DFT results

Calculations on Fe substituting for Ga neighboring a Be interstitial (Fe_Ga–Be_i) in hexagonal gallium(III) nitride (+2 charge state, S = 5/2, symmetry close to Cs) with PBEsol on HSE06 geometries yield a total spin-up minus spin-down population of the Be atoms of 0.02 electrons, a total spin-up minus spin-down population of the Fe atoms of 3.83 electrons, a total spin-up minus spin-down population of the Ga atoms of 0.17 electrons and a total spin-up minus spin-down population of the N atoms of 0.98 electrons.